First-principles data

Pd9PtAl4 [P1], middle pair by HSE06 -> density of states within about 0.4 eV of the Fermi level 0.263 states/eV per atom
hexagonal AuHf₄GeN₂ [P6̄m2, hexagonal], neutral vacancy on the germanium sublattice, 32-atom cell by HSE06 -> density of states within about 0.4 eV of the Fermi level 0.317 states/eV per atom
tetragonal Ga₆Tb [P4/nbm, tetragonal], silicon replacing gallium (5-fold site), 1 in 24 by PBEsol -> density of states within about 0.4 eV of the Fermi level 1.048 states/eV per atom, spin polarisation near the Fermi level -81.37 %, net spin moment of the cell 23.12 μB, largest spin moment on one atom 5.816 μB
hexagonal Ga₆Ni₄Ba [P6̄m2, hexagonal], neutral vacancy on the gallium sublattice (12-fold site), 33-atom cell by PBEsol -> density of states within about 0.4 eV of the Fermi level 0.486 states/eV per atom
Pu2ZnGa3 [R-3m] by r2SCAN -> density of states within about 0.4 eV of the Fermi level 1.082 states/eV per atom, spin polarisation near the Fermi level 64.63 %, largest spin moment on one atom 5.112 μB, energy of mixing from PuZn2 and PuGa2 in the Fd-3m structure -22.29 meV/atom
tetragonal AlY₂CaO [P4/mmm, tetragonal], neutral vacancy on the oxygen sublattice, 30-atom cell by LDA -> density of states within about 0.4 eV of the Fermi level 0.543 states/eV per atom
orthorhombic Si₂CSn [Ama2, orthorhombic] by r2SCAN+SOC -> density of states within about 0.4 eV of the Fermi level 0.299 states/eV per atom
Co4Ni2Al9 [R3] by r2SCAN -> density of states within about 0.4 eV of the Fermi level 0.605 states/eV per atom, energy of mixing from Co2Al3 and Ni2Al3 in the P-3m1 structure -2.235 meV/atom
W2RhCo [I4/mmm] by SOGGA -> density of states within about 0.4 eV of the Fermi level 0.618 states/eV per atom
hexagonal Ti₄SiC₂S [P6̄m2, hexagonal] by LDA -> density of states within about 0.4 eV of the Fermi level 0.368 states/eV per atom
YRu2Zn2C [P4/mmm], P substituting for C, 1 in 4 by HSE06 -> density of states within about 0.4 eV of the Fermi level 0.269 states/eV per atom
tetragonal RhIrBaB₂ [I4̄m2, tetragonal], phosphorus replacing boron, 1 in 10 by r2SCAN -> density of states within about 0.4 eV of the Fermi level 0.277 states/eV per atom